Crystal & Symmetry & Functional & Remark & Energy relative to the composition-weighted average of Ge$_{2}$Sb$_{2}$Te$_{5}$ and Ge$_{2}$Bi$_{2}$Te$_{5}$ in their Cm forms [meV/atom] \\
\hline
monoclinic Ge$_{2}$BiSbTe$_{5}$ & Cm, monoclinic & GGA-PBEsol & doubtful: the cell and its end members may not have kept one structure & 0.851 \\